Simulation summary

compound & theory & remark & effective metal work function [eV] \\
\hline
crystalline MgNb/a-HfSiO$_4$ stack, interfacial oxygen 7 nm⁻² & r2SCAN & a learned potential made the glass; this method failed its lab check & 3.597 \\
crystalline AlW/a-ZrO$_2$ stack, interfacial oxygen 7 nm⁻² & r2SCAN & a learned potential made the glass; this method failed its lab check & 3.991 \\